{"formula": "clean Ru(0001) surface", "case": "reaction C6H13S* + H2O → HexSH + OH* at a full inhibitor layer of hexanethiol (bound by HexSH → C6H13S* + ½ H2; 5.7 per nm²), 1.57 nm² supercell", "xc": "RPBE//r2SCAN+rVV10", "remark": "r2SCAN+rVV10 missed its lab check on layers' densities and losses", "final-state energy with products adsorbed, relative to reactants at infinite separation [eV]": 1.72, "overall energy change of reaction from isolated reactants to isolated products [eV]": 0.60, "reaction energy including product desorption, relative to the separated reactants, with the surface annealed [eV]": 0.91, "reaction energy for desorption of the gaseous product [eV]": -1.12}
{"formula": "reaction NiCp(NO)* → Ni(NO)* + (Cp)* on Ni-terminated δ-Ni2Si(100) (axes b < a < c)", "xc": "RPBE//rev-vdW-DF2", "remark": "this method puts whole depositions too far uphill", "ΔE_rxn (species adsorbed separately) [eV]": 0.07}
{"formula": "the reaction CH2OH* → CH2* + OH* on Mo(321)", "xc": "r2SCAN+rVV10//rev-vdW-DF2", "remark": "not checked against measurements", "ΔE_rxn (species adsorbed separately) [eV]": -1.97}
{"formula": "the reaction SiH2F* → SiH2* + F* on Si-terminated NiSi2(111)", "xc": "RPBE//rev-vdW-DF2", "remark": "not checked against measurements", "ΔE_rxn (species adsorbed separately) [eV]": -0.04}
{"formula": "organosilicate glass (SiCOH) with one methyl group to each Si (modelled as Si22C22O33H66)", "case": "reaction Si-O + HF → Si-F + H-O of one molecule with one Si-O bond, at one 1.64 Å bond picked for a low transition state, with the attacked Si bonded to 2 O and 2 C, and the leaving O to 2 Si at an angle of 137° to the bond", "xc": "rev-vdW-DF2 on r2SCAN+rVV10 geometries", "remark": "the same calculation in r2SCAN+rVV10 missed its lab check on reaction energies; the glass is a bond-switching model", "overall reaction energy from the free gas molecule and guest-free glass to the product (negative if downhill) [eV]": -0.20}
{"formula": "Si(100)-(2×1) slab fully F-capped at the dimers, one F per dimer atom", "case": "etch step (*Si)2GeF2 → the surface without it + GeF2(g) (GeF2 leaving; once the site has reacted with 1 F2; Ge in place of the reacting Si atom), 1.18 nm² surface cell", "xc": "rev-vdW-DF2//r2SCAN+rVV10", "remark": "not checked against measurements", "reaction energy to the adsorbed products, before desorption [eV]": 1.32}
{"formula": "amorphous Si3N4 with 4.3 NH2 and 4.3 NH per nm²", "case": "reaction GeH4 → GeH3* + H* (with the H going to the surface's N, opening one of the surface's Si-N bonds), 1.16 nm² cell", "xc": "r2SCAN+rVV10", "remark": "not checked against measurements; its edge-sharing tetrahedra may be unusually reactive; one patch of a glass that a learned potential made; the slab has a lower form", "final-state energy with products adsorbed, relative to reactants at infinite separation [eV]": -0.01}
{"formula": "the reaction MoO2Cl2* + H* → MoO2Cl* + HCl* on Si-terminated Mo5Si3(110)", "xc": "RPBE//rev-vdW-DF2", "remark": "this method puts whole depositions too far uphill", "ΔE_rxn (species adsorbed separately) [eV]": 0.74}
{"formula": "bare W(110)", "case": "reaction [C4H10O3P]H* + Hf(NEtMe)4 → [C4H10O3P]Hf(NEtMe)3* + HNEtMe (Hf(NEtMe)4 = tetrakis(ethylmethylamido)hafnium) at a full inhibitor layer of butylphosphonic acid (bound by BuPO3H2 → PC4H10O3* + ½ H2; 5.4 per nm²), less one molecule per cell,, 1.48 nm² cell", "xc": "rev-vdW-DF2//r2SCAN+rVV10", "remark": "not checked against measurements; a chelated product may be lower; a product has no bond to the surface, and might desorb; the reference layer relaxed to a lower form", "final-state energy with products adsorbed, relative to reactants at infinite separation [eV]": 0.48}
{"formula": "reaction Al(Me-amd)(CH3)* → Al(CH3)* + Me-amd* on Ni(111)", "case": "Me-amd: N,N'-dimethylacetamidinate", "xc": "optB88-vdW//rev-vdW-DF2", "remark": "this method puts whole depositions too far uphill", "ΔE_rxn (species adsorbed separately) [eV]": 0.26}
{"formula": "clean Cu(111) surface", "case": "reaction RuO4 → RuO3* + O* at a full inhibitor layer of 2,2,6,6-tetramethyl-3,5-heptanedione (enol) (bound by Hthd → C11H19O2* + ½ H2; 1.3 per nm²), 1.48 nm² supercell", "xc": "r2SCAN+rVV10", "remark": "not checked against measurements; the inhibitors move aside, over an unknown barrier", "final-state energy with products adsorbed, relative to reactants at infinite separation [eV]": -3.65}
{"formula": "the reaction Ru(C6H6)(chd)* → Ru(cyclo[CH2CHCHCHCHCH])(C6H6)* + H* on Al-terminated RuAl(100)", "case": "chd: 1,3-cyclohexadiene", "xc": "RPBE//rev-vdW-DF2", "remark": "this method puts whole depositions too far uphill", "ΔE_rxn (species adsorbed separately) [eV]": -0.47}
{"formula": "scission of surface-bound CCN into surface-bound CN and a carbon adatom on the Al/Sc termination of Al₃Sc(111)", "xc": "RPBE//rev-vdW-DF2", "remark": "not checked against measurements; an adsorbed atom has sunk below the surface; the surface itself rearranges", "ΔE_rxn (species adsorbed separately) [eV]": 0.43}
{"formula": "reaction of adsorbed SiCH₃ with adsorbed H to form adsorbed CH₄ and adsorbed Si on cobalt (0001)", "xc": "RPBE//rev-vdW-DF2", "remark": "not checked against measurements", "ΔE_rxn (species adsorbed separately) [eV]": 0.66}
{"formula": "clean C54-TiSi₂(001)", "case": "reaction [C4H7O]* + Ru(tmm)(CO)3 → [C4H7O]Ru(tmm)(CO)2* + CO (Ru(tmm)(CO)3 = tricarbonyl(trimethylenemethane)ruthenium) at a full inhibitor layer of butanal (bound by butanal → C4H7O* + H*; 3.8 per nm²), 1.57 nm² supercell", "xc": "rev-vdW-DF2//r2SCAN+rVV10", "remark": "not checked against measurements; the slab has a lower form", "final-state energy with products adsorbed, relative to reactants at infinite separation [eV]": 0.21, "overall energy change of reaction from isolated reactants to isolated products [eV]": 1.12}
{"formula": "clean TiN(100)", "case": "reaction [C4H9S]* + Mo(cht)(CO)3 → [C4H9S]Mo(cht)(CO)2* + CO (Mo(cht)(CO)3 = tricarbonyl(cycloheptatriene)molybdenum) at a full inhibitor layer of butanethiol (bound by BuSH → C4H9S* + ½ H2; 5.6 per nm²), less one molecule per cell,, 1.78 nm² supercell", "xc": "rev-vdW-DF2//r2SCAN+rVV10", "remark": "not checked against measurements; a spectator ligand has slipped on or left its metal; the reference layer relaxed to a lower form", "overall energy change of reaction from isolated reactants to isolated products [eV]": 2.58}